r2SCAN predicts that Ti₄In₃ (P6₃/m, no. 176) has an elastic shear modulus of 43 GPa and a Young's modulus of 111 GPa.